First-principles data

| Crystal | Space group | Functional | Result |
|---|---|---|---|
| Cu3TaSe3S | R3m | r²SCAN shifted to the HSE06 gap | long-wavelength limit of the optical refractive index n_∞ 2.58; high-frequency dielectric constant ε_∞ 6.65; 589 nm refractive index 2.79; optical anisotropy Δn in the long-wavelength limit 0.035; birefringence value (Δn) at λ = 589 nm 0.045; threshold energy for direct absorption of 1 per micrometer 3.12 eV |
| AgBiTeSe | P63mc | r²SCAN+rVV10 shifted to the HSE06 gap | long-wavelength limit of the optical refractive index n_∞ 4.07; high-frequency dielectric constant ε_∞ 16.5; 589 nm refractive index 4.99; optical anisotropy Δn in the long-wavelength limit 0.634; birefringence value (Δn) at λ = 589 nm 0.600; threshold energy for direct absorption of 1 per micrometer 1.31 eV |
| CuNiF4 | Pc | r²SCAN+U shifted to the HSE06 gap | long-wavelength limit of the optical refractive index n_∞ 1.55; high-frequency dielectric constant ε_∞ 2.42; 589 nm refractive index 1.57; optical anisotropy Δn in the long-wavelength limit 0.040; birefringence value (Δn) at λ = 589 nm 0.043; Abbe number V_d 52 |
| Rb5KO3 | P2/m | r²SCAN+rVV10 shifted to the HSE06 gap | long-wavelength limit of the optical refractive index n_∞ 1.78; high-frequency dielectric constant ε_∞ 3.16; 589 nm refractive index 1.85; optical anisotropy Δn in the long-wavelength limit 0.002; birefringence value (Δn) at λ = 589 nm 0.003; Abbe number V_d 14 |
| Ni2Mn3Ti(PO4)6 | P1 | r²SCAN+U shifted to the HSE06 gap | long-wavelength limit of the optical refractive index n_∞ 1.91; high-frequency dielectric constant ε_∞ 3.66; 589 nm refractive index 2.09; optical anisotropy Δn in the long-wavelength limit 0.061; birefringence value (Δn) at λ = 589 nm 0.247; threshold energy for direct absorption of 1 per micrometer 2.34 eV |
| Rb2KScBr6 | P21/c | r²SCAN+rVV10 shifted to the HSE06 gap | long-wavelength limit of the optical refractive index n_∞ 1.73; high-frequency dielectric constant ε_∞ 2.99; 589 nm refractive index 1.77; optical anisotropy Δn in the long-wavelength limit 0.005; birefringence value (Δn) at λ = 589 nm 0.006; Abbe number V_d 28 |
| CsInP2O7 | P21/c | r²SCAN shifted to the HSE06 gap | long-wavelength limit of the optical refractive index n_∞ 1.61; high-frequency dielectric constant ε_∞ 2.59; 589 nm refractive index 1.62; optical anisotropy Δn in the long-wavelength limit 0.010; birefringence value (Δn) at λ = 589 nm 0.010; Abbe number V_d 73 |
| RbBa2SbO5 | Immm | r²SCAN shifted to the HSE06 gap | long-wavelength limit of the optical refractive index n_∞ 1.87; high-frequency dielectric constant ε_∞ 3.48; 589 nm refractive index 1.90; optical anisotropy Δn in the long-wavelength limit 0.044; birefringence value (Δn) at λ = 589 nm 0.047; Abbe number V_d 37 |
| CmOAt | P4/nmm | r²SCAN+rVV10 shifted to the HSE06 gap | long-wavelength limit of the optical refractive index n_∞ 2.35; high-frequency dielectric constant ε_∞ 5.52; 589 nm refractive index 2.46; optical anisotropy Δn in the long-wavelength limit 0.129; birefringence value (Δn) at λ = 589 nm 0.155; Abbe number V_d 17 |
| C34H20F4O2 | P-1 | r²SCAN+rVV10 shifted to the HSE06 gap | long-wavelength limit of the optical refractive index n_∞ 2.23; high-frequency dielectric constant ε_∞ 4.99; 589 nm refractive index 2.09; optical anisotropy Δn in the long-wavelength limit 1.314; birefringence value (Δn) at λ = 589 nm 0.526; threshold energy for direct absorption of 1 per micrometer 1.59 eV |
| Cs2KAgO2 | Pnnm | r²SCAN+rVV10 shifted to the HSE06 gap | long-wavelength limit of the optical refractive index n_∞ 1.93; high-frequency dielectric constant ε_∞ 3.74; 589 nm refractive index 2.01; optical anisotropy Δn in the long-wavelength limit 0.033; birefringence value (Δn) at λ = 589 nm 0.042; Abbe number V_d 16 |
| K2PbP4O12 | I-4 | r²SCAN shifted to the HSE06 gap with spin–orbit coupling | long-wavelength limit of the optical refractive index n_∞ 1.64; high-frequency dielectric constant ε_∞ 2.68; 589 nm refractive index 1.66; optical anisotropy Δn in the long-wavelength limit 0.021; birefringence value (Δn) at λ = 589 nm 0.023; Abbe number V_d 49 |
| ScNbNi2Sn2 | Pmn21 | r²SCAN shifted to the HSE06 gap | long-wavelength limit of the optical refractive index n_∞ 4.59; high-frequency dielectric constant ε_∞ 21.1; 589 nm refractive index 5.31; optical anisotropy Δn in the long-wavelength limit 0.034; birefringence value (Δn) at λ = 589 nm 1.142; threshold energy for direct absorption of 1 per micrometer 1.07 eV |
| Ba2TbInS5 | Cmc21 | r²SCAN+rVV10 shifted to the HSE06 gap | long-wavelength limit of the optical refractive index n_∞ 2.32; high-frequency dielectric constant ε_∞ 5.38; 589 nm refractive index 2.44; optical anisotropy Δn in the long-wavelength limit 0.042; birefringence value (Δn) at λ = 589 nm 0.053; threshold energy for direct absorption of 1 per micrometer 2.81 eV |
| TiCrFeGa | F-43m | r²SCAN shifted to the HSE06 gap | long-wavelength limit of the optical refractive index n_∞ 4.27; high-frequency dielectric constant ε_∞ 18.2; 589 nm refractive index 5.29; threshold energy for direct absorption of 1 per micrometer 1.92 eV; theoretical absorption onset energy minus bandgap 1.02 eV; threshold energy for direct absorption of 10 per micrometer 2.37 eV |
| LiTl2SrBr5 | Cmc21 | r²SCAN+rVV10 shifted to the HSE06 gap | long-wavelength limit of the optical refractive index n_∞ 1.99; high-frequency dielectric constant ε_∞ 3.96; 589 nm refractive index 2.06; optical anisotropy Δn in the long-wavelength limit 0.056; birefringence value (Δn) at λ = 589 nm 0.065; Abbe number V_d 20 |
| pyrochlore Bi2Sn2O7 | Fd-3m | r²SCAN shifted to the HSE06 gap | long-wavelength limit of the optical refractive index n_∞ 2.25; high-frequency dielectric constant ε_∞ 5.07; 589 nm refractive index 2.33; Abbe number V_d 22; threshold energy for direct absorption of 1 per micrometer 4.31 eV; theoretical absorption onset energy minus bandgap 0.49 eV |
| C9H12N2O3 | P-1 | r²SCAN+rVV10 shifted to the HSE06 gap | long-wavelength limit of the optical refractive index n_∞ 1.71; high-frequency dielectric constant ε_∞ 2.93; 589 nm refractive index 1.75; optical anisotropy Δn in the long-wavelength limit 0.243; birefringence value (Δn) at λ = 589 nm 0.290; Abbe number V_d 25 |
| MnP3O9 | Pccn | r²SCAN+U shifted to the HSE06 gap | long-wavelength limit of the optical refractive index n_∞ 1.65; high-frequency dielectric constant ε_∞ 2.73; 589 nm refractive index 1.68; optical anisotropy Δn in the long-wavelength limit 0.083; birefringence value (Δn) at λ = 589 nm 0.093; Abbe number V_d 25 |
| Ba2AlUO6 | Fm-3m | r²SCAN+U shifted to the HSE06 gap | long-wavelength limit of the optical refractive index n_∞ 2.02; high-frequency dielectric constant ε_∞ 4.06; 589 nm refractive index 2.05; Abbe number V_d 39; threshold energy for direct absorption of 1 per micrometer 5.26 eV; theoretical absorption onset energy minus bandgap 1.08 eV |
| BiCuO2 | Immm | r²SCAN shifted to the HSE06 gap | long-wavelength limit of the optical refractive index n_∞ 2.45; high-frequency dielectric constant ε_∞ 5.99; 589 nm refractive index 2.73; optical anisotropy Δn in the long-wavelength limit 0.226; birefringence value (Δn) at λ = 589 nm 0.490; threshold energy for direct absorption of 1 per micrometer 2.05 eV |
| Pb2(CN2)Cl2 | C2/m | r²SCAN shifted to the HSE06 gap with spin–orbit coupling | long-wavelength limit of the optical refractive index n_∞ 2.26; high-frequency dielectric constant ε_∞ 5.13; 589 nm refractive index 2.40; optical anisotropy Δn in the long-wavelength limit 0.450; birefringence value (Δn) at λ = 589 nm 0.540; Abbe number V_d 12 |
| Rb2AsO3F | Pnma | r²SCAN shifted to the HSE06 gap | long-wavelength limit of the optical refractive index n_∞ 1.55; high-frequency dielectric constant ε_∞ 2.41; 589 nm refractive index 1.57; optical anisotropy Δn in the long-wavelength limit 0.048; birefringence value (Δn) at λ = 589 nm 0.051; Abbe number V_d 58 |
| LaCeAsO2 | I4mm | r²SCAN shifted to the HSE06 gap | long-wavelength limit of the optical refractive index n_∞ 4.27; high-frequency dielectric constant ε_∞ 18.2; 589 nm refractive index 1.59; optical anisotropy Δn in the long-wavelength limit 1.083; birefringence value (Δn) at λ = 589 nm 0.085; threshold energy for direct absorption of 1 per micrometer 0.56 eV |